Computed values

crystal & symmetry & theory & result \\
\hline
NbO2I & Pnma & r²SCAN+D4 & lattice thermal conductivity in its worst direction at 300 K by the Boltzmann equation in r2SCAN 1.07 W/(m K); share of the lattice thermal conductivity that is tunnelling between modes at 300 K by the Boltzmann equation in r2SCAN 2 %; mean width of the phonons, as a share of their frequency, in r2SCAN with dispersion forces at 300 K 1.6 %; ratio of the lattice thermal conductivity in r2SCAN with dispersion forces at 300 K in the best direction to that in the worst 10.8; free path beyond which half of the heat is carried at 300 K by the Boltzmann equation in r2SCAN 26.9 nm; mean lattice thermal conductivity with one isotope of each element at 300 K by the Boltzmann equation in r2SCAN 8.02 W/(m K) \\
LaSe2 & P21/c, monoclinic & r²SCAN+rVV10 & lattice thermal conductivity in its worst direction at 300 K by the Boltzmann equation in r2SCAN 2.29 W/(m K); share of the lattice thermal conductivity that is tunnelling between modes in r2SCAN with dispersion forces at 300 K 7 %; mean width of the phonons, as a share of their frequency, in r2SCAN with dispersion forces at 300 K 1.3 %; ratio of the best direction's lattice thermal conductivity to the worst's at 300 K by the Boltzmann equation in r2SCAN 1.18; free path beyond which half of the heat is carried at 300 K by the Boltzmann equation in r2SCAN 18.2 nm; mean lattice thermal conductivity with one isotope of each element at 300 K by the Boltzmann equation in r2SCAN 2.56 W/(m K) \\
hydrophilite (CaCl2) & - & r²SCAN+rVV10 & lattice thermal conductivity in its worst direction at 300 K by the Boltzmann equation in r2SCAN 2.23 W/(m K); share of the lattice thermal conductivity that is tunnelling between modes in r2SCAN with dispersion forces at 300 K 9 %; mean width of the phonons, as a share of their frequency, in r2SCAN with dispersion forces at 300 K 3.2 %; ratio of the best direction's lattice thermal conductivity to the worst's at 300 K by the Boltzmann equation in r2SCAN 1.24; free path beyond which half of the heat is carried at 300 K by the Boltzmann equation in r2SCAN 6.0 nm; mean lattice thermal conductivity with one isotope of each element at 300 K by the Boltzmann equation in r2SCAN 2.57 W/(m K) \\
VO(PO4) & P4/n & r²SCAN+rVV10 & lattice thermal conductivity in its worst direction at 300 K by the Boltzmann equation in r2SCAN 3.90 W/(m K); share of the lattice thermal conductivity that is tunnelling between modes at 300 K by the Boltzmann equation in r2SCAN 3 %; mean width of the phonons, as a share of their frequency, in r2SCAN with dispersion forces at 300 K 1.4 %; ratio of the lattice thermal conductivity in r2SCAN with dispersion forces at 300 K in the best direction to that in the worst 3.5; free path beyond which half of the heat is carried at 300 K by the Boltzmann equation in r2SCAN 39.0 nm; mean lattice thermal conductivity with one isotope of each element at 300 K by the Boltzmann equation in r2SCAN 10.31 W/(m K) \\
HfPtS2Se2 & R-3m, rhombohedral & r²SCAN+D4 & lattice thermal conductivity in its worst direction at 300 K by the Boltzmann equation in r2SCAN 0.71 W/(m K); share of the lattice thermal conductivity that is tunnelling between modes at 300 K by the Boltzmann equation in r2SCAN 0.0 %; mean width of the phonons, as a share of their frequency, in r2SCAN with dispersion forces at 300 K 1.3 %; ratio of the lattice thermal conductivity in r2SCAN with dispersion forces at 300 K in the best direction to that in the worst 54.4; free path beyond which half of the heat is carried at 300 K by the Boltzmann equation in r2SCAN 117.5 nm; mean lattice thermal conductivity with one isotope of each element at 300 K by the Boltzmann equation in r2SCAN 27.44 W/(m K) \\
SrCdSnSe4 & Ama2 & r²SCAN+rVV10 & lattice thermal conductivity in its worst direction at 300 K by the Boltzmann equation in r2SCAN 0.83 W/(m K); share of the lattice thermal conductivity that is tunnelling between modes in r2SCAN with dispersion forces at 300 K 11 %; mean width of the phonons, as a share of their frequency, in r2SCAN with dispersion forces at 300 K 2.6 %; ratio of the best direction's lattice thermal conductivity to the worst's at 300 K by the Boltzmann equation in r2SCAN 1.51; free path beyond which half of the heat is carried at 300 K by the Boltzmann equation in r2SCAN 33.5 nm; mean lattice thermal conductivity with one isotope of each element at 300 K by the Boltzmann equation in r2SCAN 1.02 W/(m K) \\
K4ZnP2 & R-3m & r²SCAN+rVV10 & lattice thermal conductivity in its worst direction at 300 K by the Boltzmann equation in r2SCAN 1.42 W/(m K); share of the lattice thermal conductivity that is tunnelling between modes in r2SCAN with dispersion forces at 300 K 9 %; mean width of the phonons, as a share of their frequency, in r2SCAN with dispersion forces at 300 K 4.3 %; ratio of the best direction's lattice thermal conductivity to the worst's at 300 K by the Boltzmann equation in r2SCAN 1.19; free path beyond which half of the heat is carried at 300 K by the Boltzmann equation in r2SCAN 16.3 nm; mean lattice thermal conductivity with one isotope of each element at 300 K by the Boltzmann equation in r2SCAN 1.61 W/(m K) \\
RaSrAs2 & P-6m2 & r²SCAN+rVV10 & lattice thermal conductivity in its worst direction at 300 K by the Boltzmann equation in r2SCAN 2.82 W/(m K); share of the lattice thermal conductivity that is tunnelling between modes at 300 K by the Boltzmann equation in r2SCAN 2 %; mean width of the phonons, as a share of their frequency, at 300 K by the Boltzmann equation in r2SCAN 1.9 %; ratio of the best direction's lattice thermal conductivity to the worst's at 300 K by the Boltzmann equation in r2SCAN 1.11; free path beyond which half of the heat is carried at 300 K by the Boltzmann equation in r2SCAN 27.7 nm; mean lattice thermal conductivity with one isotope of each element at 300 K by the Boltzmann equation in r2SCAN 3.04 W/(m K) \\